Calculated properties

cubic AlP (under uniaxial strain of +2.4% in the [001] direction) was studied in r2SCAN+D4, where its computed minimum direct band gap equals 3.883 eV. As measured, unstrained AlP (zincblende, F-43m) has a smallest direct gap of 3.63 eV (4 K, optical).
Within mBJ, BaAgBi in #194 (remark: doubtful: the gap is so narrow that the bands may be crossed or inverted) is found to have a computed minimum direct band gap of 0.095 eV.